Computed values

| Crystal | Symmetry | System | Theory | Remark | Result |
|---|---|---|---|---|---|
| Si dangling bond (backed by two Si and one Ge) with added OH near the interface of HfO2/SiO2 on Si0.75Ge0.25(001) strained to Si | - | depth 0.5 Å in Si0.75Ge0.25 from interface 1, upper Si0.75Ge0.25(001)/SiO2 interface | HISS | one site in one model; shallow levels aren't counted; a lower structure may be missing | q (E_VBM ≤ EF ≤ E_CBM, Si0.75Ge0.25) 0.00 e |
| dissociation of adsorbed CH3CH into adsorbed CH2CH and H on the Co/Si-terminated CoSi(100) surface | - | - | rev-vdW-DF2 | not checked against measurements | reaction energy for separately adsorbed reactants and products -0.10 eV |
| titanium monoaluminide | No. 123 | one O atom captured by the Ti monovacancy, O coordinated by 2 Al and 3 Ti | PBEsol on rescaled r2SCAN geometries | not checked against measurements; run without spin, though r2SCAN would give the crystal moments | interstitial O–vacancy binding energy without zero-point correction (positive = attractive) 0.43 eV; vacancy trap binding energy for the oxygen interstitial (attraction positive, r2SCAN ZPVE included) 0.45 eV |
| gaseous CrS2 | - | name: chromium disulfide | binary-encounter-Bethe (BEB) theory on Hartree-Fock orbitals with an ωB97M-V threshold | not checked against measurements; its ionization threshold is unsure; Hartree-Fock's electronic state may differ from DFT's; spin-contaminated | σ_max (total electron-impact ionization) 10.7 Å²; incident electron energy at maximum ionization cross section 64 eV |
| non-crystalline HfSiO4 | - | one H2O molecule, at the transition state in the bottleneck of one simulation cell, centered 1.93 Å from the nearest atom of the unperturbed glass, shortest contact H···O 1.71 Å | r2SCAN+rVV10 | a learned potential made the glass; for the intact gas, which may also react with the glass; the gas only turns or shifts at the saddle; the barrier is only a lower bound for its path | 7th highest harmonic vibrational wavenumber of the guest in the rigid glass 520 cm⁻¹; 8th highest harmonic vibrational wavenumber of the guest in the rigid glass 330 cm⁻¹ |
| gaseous RhCp(OH2) | - | name: aqua(cyclopentadienyl)rhodium | ωB97M-V//ωB97X-D3(BJ) | - | Rh 5s component of the MO hosting the attached electron after dissociation of the anion 82 %; portion of the attached electron's MO in the fragmented anion not spanned by the occupied free-atom shells 11 %; r_rms of the excess-electron orbital (fragmented anion) 2.4 Å |
| NiCp(NO) adsorbed on Ni(111) | - | - | RPBE//rev-vdW-DF2 | the same calculation in rev-vdW-DF2 missed its lab check on binding energies | ΔG of adsorption at 200 °C and a pressure of 10 Pa, harmonic adsorbate model 0.75 eV; ΔG of adsorption at 300 °C and a pressure of 10 Pa, harmonic adsorbate model 1.01 eV; ΔG of adsorption at 400 °C and a pressure of 10 Pa, harmonic adsorbate model 1.28 eV |
| SiH2CH2CHCH2(ads) on PtSi(011) (b < a < c setting) with outermost Si layer | - | - | rev-vdW-DF2 | this method missed its lab check | ΔEf (vs. CH4(g), SiH4(g), H2(g)) 1.01 eV |
| Si(100)-2×1:Cl, with a single Cl on every dimer atom | - | reaction Cl* + AsH3 → AsH2* + HCl, 1.18 nm² supercell | r2SCAN+rVV10 | this method missed its lab check on barriers | activation energy from the adsorbed state 1.13 eV; ΔETS (vs. separated reactants) 0.98 eV |
| 4H-carborundum | - | complex formed by interstitial oxygen and an aluminum dopant on a silicon site (O_i–Al_Si), 4H polytype, charge 0, spin 1/2, on the quasi-cubic site of Si, about Cs symmetry, nucleus: Si with 4 C at 1.82 to 1.88 Å, 1.82 Å from the atom with the most spin, mean of 2 alike | HSE06 hybrid DFT | the isotropic part lacks core polarization | eigenvalue of A(²⁹Si) closest to zero 30.1 MHz; middle principal silicon-29 HFC value by magnitude 31.3 MHz; ²⁹Si A-tensor eigenvalue of greatest magnitude 33.4 MHz |
| TiO2:Y,Sb (rutile, 1 Y_Ti + 1 Sb_Ti in 8 f.u.) | - | most stable of the configurations considered, sp. gr. C2, a ≤ b (ideal rutile axes), single domain at 0 K, cell fixed at its stress-free shape and volume | DFT-LDA | the same calculation in r2SCAN+rVV10 missed its lab check; functionals disagree on whether it's polar; the cell is polar, so this may be a frozen ferroelectric's response; undoped rutile TiO2 comes out much too soft | orientationally averaged static dielectric constant 75.3; εa(0) 44.7; static dielectric constant along b 44.7; static permittivity parallel to the c axis 137 |
| clean copper (111) surface | - | reaction Ta(NMe2)5 → Ta(NMe2)4* + NMe2* (Ta(NMe2)5 = pentakis(dimethylamido)tantalum), 0.88 nm² supercell | r2SCAN+rVV10 | crowded by its periodic images | Ta–N separation at the saddle point for the bond that breaks 2.98 Å; lower bound on ν_imag of the transition state 156 cm⁻¹ |
| low-density a-InGaZnO4 (ρ = 5.53 g/cm³) | - | O atom (neighbours Zn at 1.98 Å (which has 4 O), In at 2.05 Å (4 O), In at 2.11 Å (5 O); 2.74 Å from the defect) at an O vacancy (charge +1; the missing O was bonded to 1 In and 2 Ga; nearest metals Ga at 1.7 Å, In at 1.8 Å, Ga at 2.5 Å, Zn at 3.4 Å and In at 3.4 Å) | HSE06 on r2SCAN geometries | not checked against measurements; a learned potential made the glass; this form is never the stable one in HSE06 | oxygen-17 isotropic hyperfine coupling (HFC) -43.7 MHz; ¹⁷O hyperfine coupling Axx (smallest-magnitude principal value) -26.3 MHz; principal value of A(¹⁷O) with the second-largest magnitude -26.6 MHz; ¹⁷O hyperfine principal value (largest in magnitude) -78.2 MHz |
| amorphous oxide of Ga and Zn in the atomic ratio 1:1 | - | O atom (bonded to 1 Ga and 2 Zn; 3.83 Å from the defect) at interstitial H (charge +1; as a hydroxyl; nearest metals Ga at 2.4 Å, Ga at 2.6 Å, Zn at 2.6 Å, Zn at 2.6 Å and Zn at 2.6 Å) | LAK on r2SCAN geometries | such values missed their lab check; a learned potential made the glass; includes a lasting rearrangement of the glass; the sign means little, as η is near 1 | oxygen-17 quadrupolar coupling C_Q 4.35 MHz |
| zinc-blende Si0.5Ge0.5 | No. 216 | complex formed by a missing silicon atom and a phosphorus dopant on a silicon site (v_Si–P_Si), an ordered alloy, charge 0, spin 1/2, about C1 symmetry, nucleus: Ge with 3 Si at 2.40 to 2.41 Å, with the most spin | HSE06 hybrid DFT | the ground state is unsure; the isotropic part lacks core polarization | isotropic ⁷³Ge hyperfine constant -185 MHz; b(⁷³Ge) (hyperfine tensor with A∥ = a + 2b) -19.4 MHz |
| initially bare TiN(100), after replacing 1.4 N per nm² by 2 O each | - | removal of one surface atom as TiO(g), 0.71 nm² surface cell | r2SCAN+rVV10 | not checked against measurements; a rebuilt layer, which a real surface needn't reach; an upper bound | minimum removal energy over the sites sampled, any ligands coming from the surface 6.84 eV |
| Al4Ca | I4/mmm | 0.2 at.% excess Ca | PBEsol + dilute-defect thermodynamics | the same calculation in r2SCAN missed its lab check on diffusion in compounds | apparent activation energy for diffusion parallel to c by the Al vacancy mechanism at 300 °C, formation and migration energies combined 0.29 eV; Ea = E_f + Em for diffusion along [001] mediated by Ca antisite-vacancy pairs at 300 °C, effective value 2.22 eV; apparent activation energy for diffusion parallel to c by the Al interstitial mechanism at 300 °C, formation and migration energies combined 2.63 eV |
| a-Al2O3 functionalized with OH at 7.2 groups/nm² | - | surface Al atom (bonded to 4 O, and to C of the adsorbate; 1.5 Å below the adsorbate-free surface's top heavy atom) beside reacted InMe3 (split into C2H6In (on O) and CH3 (on Al)), adsorption density 0.90 nm⁻² | r2SCAN ΔSCF on r2SCAN+rVV10 geometries | its lab check passed, but had no case like this; one small patch, and a learned potential made the glass; the surface is metastable, as it has a lower form; its calibration, in a metal, may not carry over; other products may be lower | BE(Al 2p3/2) relative to E_vac of the surface prior to adsorption (single-line experimental calibration) 79.05 eV |
| (0001)-oriented LaF3 surface | - | reaction La(NMe3)* + 3 F* → La vacancy + LaF3(NMe3)(g) at a top La atom (originally bonded to 9 F), 1.33 nm² surface cell | RPBE//r2SCAN+rVV10 | not checked against measurements | desorption energy (E_des) of the etch product 2.41 eV |
| gas-phase electron-impact dissociative ionization e + NiCl2(OH2) → NiCl(OH2)⁺ + Cl + 2e | - | - | B2GP-PLYP-D3(BJ)//ωB97X-D3(BJ) | not checked against measurements | thermochemical threshold Eth(0 K) 11.37 eV |
| InP | F-43m | Al on In's site at the coherent twin boundary on (111), a rotation twin, charge 0, relative to its site in the bulk | HSE06 on r2SCAN geometries (VASP) | not checked against measurements | relative energy of the site in a hexagonally stacked layer 1.3 Å from the fault centre towards the anion-terminated face 0.013 eV; site energy at 2.1 Å from the fault center toward the cation face (cubic stacking) -0.004 eV |
| solution-phase SiH(SiH3)2-H (in H2O) | - | reactant, before attack at the bond written as a dash | B3LYP-D4/C-PCM | - | Si–H_LG distance (LG: leaving group) 1.489 Å |
| a-In–Ga–Zn–O with cation ratio In:Ga:Zn = 2:2:1 | - | Zn atom (bonded to 4 O; 2.97 Å from the defect) at interstitial H (charge -1; as H on metal; nearest metals In at 1.9 Å, In at 1.9 Å, Zn at 3.0 Å, Ga at 3.3 Å and In at 3.4 Å) | r2SCAN meta-GGA | not checked against measurements; a learned potential made the glass; usually not the lowest form at this charge; without the cell's charged background, about 0.2 eV higher per unit of positive charge; with the core hole its sign may differ | initial-state contribution to the Zn 1s binding energy shift from the average over Zn atoms in the defect-free film 0.20 eV; initial-state ΔBE(Zn 1s) vs. the same atom without the defect -0.01 eV |
| clean ruthenium (0001) surface | - | HfI4 adsorbed on a full inhibitor layer of pyridine (bound by pyridine → pyridine*; 2.5 per nm²), lateral cell area 1.57 nm², under 10 Pa of gas | transition-state theory on r2SCAN+rVV10 | not checked against measurements; with estimated vibrations | log10 of the equilibrium fractional coverage by the intact molecule at 250 °C, ignoring reactions -8.0 |
| an isolated pair of neutral C and Bi atoms | - | lowest electronic state found, relative to the separate atoms | scalar-relativistic MP2 | not checked against measurements; lacks spin-orbit coupling, which matters here | pair potential V(r) at r = 1.4 Å 7.523 eV; pair potential V(r) at r = 1.5 Å 3.193 eV; pair potential V(r) at r = 1.6 Å 0.634 eV; pair potential V(r) at r = 1.8 Å -1.622 eV; pair potential V(r) at r = 2 Å -2.559 eV |
| gas-phase electron-impact dissociative ionization e + Ta(SiH3)F4 → Ta(SiH3)F3⁺ + F + 2e | - | - | r2SCAN-D4//ωB97X-D3(BJ) | not checked against measurements | thermochemical threshold Eth(0 K) 13.27 eV |
| gas-phase IrHF2 fragmenting into IrF2 and atomic hydrogen | - | - | ωB97M-V//ωB97X-D3(BJ) | not checked against measurements | energy required to break the bond at T = 0 K 2.62 eV |
| gas-phase dissociative electron attachment e⁻ + AcOMe → CH3CO⁻ + OCH3 | - | parent molecule: methyl acetate | PBE0-D3(BJ)//ωB97X-D3(BJ) | not checked against measurements | thermochemical threshold Eth(0 K) 3.85 eV |
| anatase TiO2 | I41/amd | Mg on Ti's site next to interstitial H, charge -1, atom: Mg with 6 O at 1.99 to 2.13 Å, part of the defect | HSE06 ΔSCF on r2SCAN geometries | such values missed their lab check, which had only other elements; the frozen core may make Mg's shifts 10 to 20% too large | ΔEB(Mg 2p) relative to Mg_Ti (q = -2) 0.25 eV |
| Co single atom on defective free-standing 1H-WS2 monolayer with a four-atom vacancy (1 W + 3 neighbouring S) cut from the upper side | - | adatom site after deposition from below | r2SCAN+rVV10 | - | Co Bader charge 0.42 e; site-projected moment of Co (Hirshfeld scheme) 1.40 Bohr magnetons; spin moment of the whole cell (N↑ − N↓) 3 Bohr magnetons; shortest Co-S distance 2.16 Å; shortest Co-W distance 2.77 Å |
| wurtzite zinc monoxide | No. 186 | ruthenium dopant on a zinc site (Ru_Zn), charge +3, spin 1/2, about Cs symmetry, nucleus: O with 1 Ru at 1.84 Å and 3 Zn at 2.12 to 2.17 Å, 1.84 Å from the atom with the most spin, mean of 2 alike | r2SCAN on HSE06 geometries | in a test radical the isotropic part was over 25% off the all-electron value | isotropic ¹⁷O hyperfine constant A_iso -4.61 MHz; ¹⁷O dipolar hyperfine coupling T (A∥ = a_iso + 2T) -6.81 MHz |
| SiOCH model surface of methylated a-SiO2 (2.8 Si-CH3/nm², 1.4 OH/nm²) | - | reaction O-H* + RuCpEt(CO)2 → O-RuEt(CO)2* + CpH (RuCpEt(CO)2 = dicarbonyl(cyclopentadienyl)(ethyl)ruthenium), 1.45 nm² supercell | r2SCAN+rVV10 | not checked against measurements; one patch of a glass that a learned potential made; the slab may have a lower form | reaction energy from the separated reactants to the adsorbed products 0.19 eV; ΔE, separated reactants → separated products 1.24 eV; ΔE_des (gaseous product) 1.05 eV |